DFT-r2SCAN gives MgMnPt6 [P4/mmm] a magnitude of the Mn spin magnetic moment with spin-orbit coupling of 4.04 μ_B and a total spin moment (SOC included) of 4.25 μB per formula unit.
DFT-r2SCAN predicts that PuCuPO [P4/nmm] has a magnitude of the Pu spin magnetic moment with spin-orbit coupling of 3.74 μ_B and a total spin moment (SOC included) of 4.01 μB per formula unit.
r²SCAN+U gives TiTa2O6 [C2/m] a magnitude of the Ti spin magnetic moment with spin-orbit coupling of 0.65 μ_B.
DFT-r2SCAN predicts that CeTh3N4 [Cmmm] has a magnitude of the Ce spin magnetic moment with spin-orbit coupling of 0.64 μ_B.
r²SCAN+U+rVV10 gives FeTa2F12 [P-1] a magnitude of the Fe spin magnetic moment with spin-orbit coupling of 3.46 μ_B and a total spin moment (SOC included) of 4.00 μB per formula unit.
DFT-r2SCAN gives Sc3Zr3FeSb2 [P-62m] a magnitude of the Sc spin magnetic moment with spin-orbit coupling of 0.17 μ_B, a magnitude of the Fe spin magnetic moment with spin-orbit coupling of 2.42 μ_B and a total spin moment (SOC included) of 1.30 μB per formula unit.
DFT-r2SCAN predicts that FeNiRhIr [Pmm2] has a magnitude of the Fe spin magnetic moment with spin-orbit coupling of 3.12 μ_B and a magnitude of the Ni spin magnetic moment with spin-orbit coupling of 0.88 μ_B.
DFT-r2SCAN predicts that CuNpF6 [P-1] has a magnitude of the Cu spin magnetic moment with spin-orbit coupling of 0.76 μ_B, a magnitude of the Np spin magnetic moment with spin-orbit coupling of 2.38 μ_B and a total spin moment (SOC included) of 1.88 μB per formula unit.
r²SCAN+rVV10 predicts that Au2TcBr6 [C2/c] has a magnitude of the Tc spin magnetic moment with spin-orbit coupling of 1.96 μ_B.
DFT-r2SCAN predicts that Sr2CeOsO6 [P2_1/c] has a magnitude of the Os spin magnetic moment with spin-orbit coupling of 0.91 μ_B.
DFT-r2SCAN predicts that Ti2PdSb [P4/mmm] has a magnitude of the Ti spin magnetic moment with spin-orbit coupling of 0.84 μ_B.
DFT-r2SCAN gives Na2NpSnS4 [P2/m] a magnitude of the Np spin magnetic moment with spin-orbit coupling of 2.83 μ_B.
r²SCAN+U predicts that NaCaPuCl6 [P-31c] has a magnitude of the Pu spin magnetic moment with spin-orbit coupling of 4.56 μ_B and a total spin moment (SOC included) of 4.86 μB per formula unit.
r²SCAN+U gives CsUBr6 [R-3m] a magnitude of the U spin magnetic moment with spin-orbit coupling of 1.13 μ_B.
DFT-r2SCAN gives RbBiCu2F8 [I422] a magnitude of the Cu spin magnetic moment with spin-orbit coupling of 0.75 μ_B.
DFT-r2SCAN gives V5CoIr4 [P4/mmm] a magnitude of the Co spin magnetic moment with spin-orbit coupling of 1.53 μ_B and a total spin moment (SOC included) of 1.77 μB per formula unit.
r²SCAN+U gives CsU(AsO4)2 [P-3m1] a magnitude of the U spin magnetic moment with spin-orbit coupling of 0.82 μ_B.
DFT-r2SCAN predicts that K2Np(PO4)2 [P-3] has a magnitude of the Np spin magnetic moment with spin-orbit coupling of 2.50 μ_B.
r²SCAN+U+rVV10 gives FeI2F2 [Cmmm] a magnitude of the Fe spin magnetic moment with spin-orbit coupling of 3.60 μ_B and a magnitude of the I spin magnetic moment with spin-orbit coupling of 0.19 μ_B.
r²SCAN+U+rVV10 predicts that Rb2VI5 [Cm] has a magnitude of the V spin magnetic moment with spin-orbit coupling of 1.99 μ_B.
r²SCAN+rVV10 gives FrCuCm2S4 [Cmcm] a Cm spin moment magnitude (with SOC) of 6.48 μ_B.
DFT-r2SCAN gives Cm6ReO12 [R-3] a Cm spin moment magnitude (with SOC) of 6.10 μ_B and a magnitude of the Re spin magnetic moment with spin-orbit coupling of 0.38 μ_B.
r²SCAN+U gives FePuF5 [C2/c] a magnitude of the Fe spin magnetic moment with spin-orbit coupling of 3.43 μ_B and a magnitude of the Pu spin magnetic moment with spin-orbit coupling of 4.22 μ_B.
r²SCAN+rVV10 gives C12H14Cl6N2Pu [P-1] a magnitude of the Pu spin magnetic moment with spin-orbit coupling of 3.66 μ_B and a total spin moment (SOC included) of 3.86 μB per formula unit.